Calculated properties

## Mn3O4 (I41/amd)
DFT (HSE06) results
band gap of the HSE06 run from which G0W0 starts: 2.76 eV

## Mg₂FeO₄ (Cmmm, #65)
DFT (HSE06) results
band gap of the HSE06 run from which G0W0 starts: 3.08 eV

## MnSiF6 (R-3), start: HSE06
DFT (HSE06) results
band gap of the HSE06 run from which G0W0 starts: 6.86 eV

## Ti₃VO₈ (C222, #21)
DFT (HSE06) results
band gap of the HSE06 run from which G0W0 starts: 2.59 eV

## Mg₃NiO₄ (Pm3̄m, #221)
DFT (HSE06) results
band gap of the HSE06 run from which G0W0 starts: 5.08 eV

## MnSb₂F₁₂ (P1̄, #2), start: HSE06
DFT (HSE06) results
band gap of the HSE06 run from which G0W0 starts: 4.30 eV

## In₂V₂O₇ (Fd3̄m, #227), start: HSE06
DFT (HSE06) results
band gap of the HSE06 run from which G0W0 starts: 1.98 eV